| formula | case | functional | remark | result |
|---|---|---|---|---|
| non-crystalline HfO₂ with 6.7 surface OH groups per square nanometer | reaction Hf(NMe2)4 → HfC8H24N4(H)* (in which the surface's O-H bond parts, with what it took from the surface in brackets; Hf(NMe2)4 = tetrakis(dimethylamido)hafnium) at a full inhibitor layer of butanoic acid (bound by nPrCOOH + OH* → C4H7O2* + H2O; 5.0 per nm²), surface cell area 1.19 nm², p = 10 Pa | transition-state theory on r2SCAN+rVV10 | not checked against measurements; a higher saddle may lie on the way; a product has no bond to the surface, and might desorb; a surface atom is drawn up, over an unknown barrier; an unconfirmed saddle; one patch of a glass that a learned potential made; the product can fall back, so it assumes a further step that takes 1 s; with estimated vibrations | log10 of the net rate per site in s⁻¹, ignoring competing reactions (150 °C) -50.8; log10 of the net rate per site in s⁻¹, ignoring competing reactions (250 °C) -45.1; log10 of the net rate per site in s⁻¹, ignoring competing reactions (350 °C) -41.2 |
| amorphous Si₃N₄ with surface densities of 4.3 NH₂ and 4.3 NH per nm² | reaction C8H18O3P* + H2O → OctPO3H2 + OH* at a full inhibitor layer of octylphosphonic acid (bound by OctPO3H2 + NH2* → PC8H18O3* + NH3; 4.3 per nm²), surface cell area 1.16 nm², p = 10 Pa | transition-state theory on HSE06-D3(BJ)//r2SCAN+rVV10 | r2SCAN+rVV10 missed its lab check on layers' densities and losses; its edge-sharing tetrahedra may be unusually reactive; one patch of a glass that a learned potential made; the slab has a lower form | log10 of the net rate per site in s⁻¹, ignoring competing reactions (150 °C) -14.2; log10 of the net rate per site in s⁻¹, ignoring competing reactions (250 °C) -9.7; log10 of the net rate per site in s⁻¹, ignoring competing reactions (350 °C) -7.7; log10 of the net rate per site in s⁻¹, ignoring competing reactions (450 °C) -6.4 |